First-principles data

Compound	Symmetry	Case	Theory	Near-Fermi-level density of states (DOS, window half-width ≈ 0.2 eV) [states/eV per atom]
SrMgHfPt$_{2}$(1 0 0) surface	No. 119	6.5 Å thick layer	PBEsol	0.514